Computed values

According to PBE, EuGdO2 [No. 160] (remark: without LO-TO splitting) has a top zone-centre optical mode of 346 cm-1.
At the LAK level, rutile HfO2(001) surface (4.8 Å film) shows an electron affinity of 2.3 eV. As measured, HfO2 (phase not stated) has an electron affinity of 2.5 eV.
According to PBEsol, a two-dimensional (2D) nanosheet of GaInTe2 (remark: doubtful: the cell and its end members may not have kept one structure) has a mixing energy relative to isostructural GaTe and InTe sheets of 5.414 meV/atom.
According to PBE, rock-salt HNa(001) surface (7.2 Å film) has a surface energy of 0.2 J m-2.
At the HSE06@PBE level, the (110) surface of 3C-SiC [F-43m] (7.7 Å film, hydrogen-capped) shows a VBM depth below vacuum of 5.7 eV.
At the PBEsol level, HSeY(11-20) surface [No. 187] (5.7 Å film) shows an electron affinity of 3.2 eV.
According to LDA, cubic GaP has a bulk modulus K of 90 GPa. Experimentally, GaP (F-43m) has a bulk modulus of 87.4 GPa (zincblende, EXAFS).
At the HSEsol level, a two-dimensional (2D) nanosheet of GaSe shows an electron affinity of 3.7 eV.
At the PBE level, MoN(110) surface [No. 139] (6.0 Å film) shows a near-Fermi-level density of states (DOS, window half-width ≈ 0.2 eV) of 0.268 states/eV per atom.
According to r2SCAN, C2O6Si [No. 21] (remark: doubtful: it includes the strain energy of another functional's geometry) has an E_f of -1.5 eV/atom.
According to PBE, the (11-20) surface of BaNa9 [P-6m2] (7.8 Å film) has an average distance from each atom to its closest neighbor of 3.633 angstrom, a film thickness measured between the outermost atomic centers of 7.492 angstrom and a min. internuclear distance of 3.552 angstrom.
At the PBE+D3(BJ) level, a two-dimensional (2D) nanosheet of GeS4Sn [No. 10] (2 layers) shows an average distance from each atom to its closest neighbor of 2.462 angstrom, a vertical distance between the top and bottom atoms of 8.700 angstrom and an average interlayer spacing of 5.780 angstrom.
According to HSE06, Mg3N6SiSn2 [No. 157] (remark: doubtful: it includes the strain energy of another functional's geometry) has a mixing energy relative to MgSnN2 and MgSiN2 in the P3m1 structure of -35.49 meV/atom.
At the PBE0@PBE level, the (11-20) surface of Cd2SeTe [P3m1] (4.5 Å film) shows a computed minimum vertical band gap of 3.634 eV.
According to PBE, a neutral missing In atom (v_In) (next to 3 As and 1 Sb) in AsGaIn2Sb2 [No. 156] (24-atom cell) has an avg. 1NN radial relaxation around the defect (+ outward, − inward) of -0.273 angstrom and a greatest distance moved by any host atom of 0.300 angstrom.
According to PET-OMat-S (machine-learned potential), neutral interstitial Pt (Pt_i) in PtTe [No. 166] (28-atom cell, Te-rich) has an energy of formation of 1.4 eV.
According to PBEsol, the (11-20) surface of Mg2Zn2S3Se [P3m1] (5.9 Å film) has a surface energy of 0.5 J m-2.
At the HSE06 level, B4 OZn shows a computed largest Eg near the Fermi energy of 2.539 eV and a computed E_gap (HOMO-LUMO) of 2.539 eV. Experimentally, OZn (P63mc) has a band gap of 3.2 eV (wurtzite).
According to SevenNet-0 (machine-learned potential), CMoNNb [No. 156] has an elastic stiffness coefficient c44 of 99.31 GPa, a ν_VRH of 0.368, a longitudinal wave velocity of the polycrystalline aggregate of 7.437 km s⁻¹, an aggregate shear-wave velocity VS of 3.394 km s⁻¹ and a Debye temperature from elastic constants of 513.2 K.
According to PBEsol, Pt at the Cu position (Pt_Cu) (6-fold site) in cubic Cu5Lu (1 in 20) (remark: doubtful: it includes the strain energy of another functional's geometry) has a substitution energy E_sub of -1.0 eV.
At the PBEsol level, a neutral missing Zn atom (v_Zn) in O4SiZn2 [No. 122] (28-atom cell, from the pure elements) shows an energy of formation of 6.4 eV.
According to HSE06@PBE, AsSe3Tl3(11-20) surface [No. 160] (9.8 Å film) has a computed bandgap of 1.6 eV. In the lab, bulk AsSe3Tl3 (R3m) shows a band gap of 1.3 eV.
At the HSEsol level, a neutral missing Se atom (v_Se) (site 2 of 2) in Ga3InS2Se2 [No. 156] (32-atom cell) shows a computed largest Eg near the Fermi energy of 0.869 eV and a computed E_gap (HOMO-LUMO) of 0.869 eV.
According to LDA, S3SeSn2 [No. 8] has a computed minimum vertical band gap of 0.973 eV.
According to PBEsol, rock-salt ClNa(110) surface (7.9 Å film) has a surface energy of 0.3 J m-2. In the lab, ClNa (Fm-3m) shows a surface energy of 0.3 J/m² (single crystal).
At the r²SCAN+SOC level, C2NNbZr2 [No. 164] shows a near-Fermi-level density of states (DOS, window half-width ≈ 0.4 eV) of 0.248 states/eV per atom.
According to PBE, Cd2MgO2S2Zn(110) surface [No. 38] (5.2 Å film) has a surface energy of 0.7 J m-2.
According to PBEsol, PtSeTe(11-20) surface [No. 156] (3.9 Å film) (remark: doubtful) has an electron affinity of 4.1 eV.
At the LDA level, Bi at the Sn position (Bi_Sn) in Ag3Sn [No. 187] (11.1% Bi) shows a near-Fermi-level density of states (DOS, window half-width ≈ 0.4 eV) of 0.332 states/eV per atom.
According to PBEsol, As2In3P(11-20) surface [No. 156] (4.3 Å film) has a VBM depth below vacuum of 5.2 eV.
At the PW91 level, Mo3NaSe3(0001) surface [No. 176] (6.7 Å film) shows a computed bandgap of 0.0 eV.
At the r2SCAN level, zinc-blende GeSi(110) surface (9.9 Å film, hydrogen-capped) shows a VBM depth below vacuum of 4.7 eV.